Calculations on InGaS$_2$ (#187) with WC yield a mean electron mass of 0.15 electron masses.
With DFT-PBE, we obtain for a 2D sheet of indium monoselenide (biaxially strained in plane by +3%) a mean electron mass of 0.17 electron masses.
With PBEsol+D3(BJ), we obtain for Ga$_2$AlSb$_3$ (#156) a mean electron mass of 0.04 electron masses.
With DFT-PBE, we obtain for MgCdZn2O4 (Pm) a mean electron mass of 0.16 electron masses.
With DFT (LDA), we obtain for lithium hydroxide (#129) (-1% equibiaxial strain in (001)) a mean electron mass of 0.68 electron masses.
Calculations on CaSc$_2$ZrO$_6$ (#155) with DFT-PBE yield a mean electron mass of 0.73 electron masses.
Calculations on orthorhombic barium plumbate (uniaxially strained by -0.5% along [100]) with GLLB-SC (remark: doubtful: the differences between the cells may be largely numerical noise or rounding) yield a mean electron mass of 0.39 electron masses.
Calculations on SnSi$_7$C$_8$ (#6) with DFT-PBEsol yield a mean electron mass of 0.35 electron masses.
With DFT-PBEsol, we obtain for LuScSi$_2$O$_7$ (#5) a mean electron mass of 2.08 electron masses.
Calculations on AgNa$_7$O$_4$ (#166) with DFT-PBE yield a mean electron mass of 0.44 electron masses.
Calculations on HfSSe (#12) (applied [010]–[001] shear of +1.5%) with PBE+D3(BJ) (remark: doubtful) yield a mean electron mass of 0.41 electron masses.
With DFT-r2SCAN, we obtain for NaZnCO3F (P-6m2) (at 4 GPa) a mean electron mass of 0.45 electron masses.
Calculations on ScAlN$_2$ (#160) (+1.5% equibiaxial strain in (10$\bar{1}$0)) with PW91 yield a mean electron mass of 1.96 electron masses.
With DFT-r2SCAN, we obtain for Zn$_3$Al$_2$SnO$_8$ (#8) a mean electron mass of 0.30 electron masses.
With DFT-PBEsol, we obtain for MgCdZn$_4$O$_6$ (#10) (+1.6% equibiaxial strain in (001)) a mean electron mass of 0.18 electron masses.
With DFT-PBE, we obtain for a 2D sheet of gallium(II) telluride (uniaxial ΔL/L$_0$ = +1.5% along the in-plane direction orthogonal to a shortest lattice vector) a mean electron mass of 0.29 electron masses.